Compound, Symmetry, Case, Method, Net spin moment of the cell [μB], Largest spin moment on one atom [μB]
Ta2O5, Cmmm, "N substituting for O (site 3 of 3), 20% N", rSCAN, 1, 0.299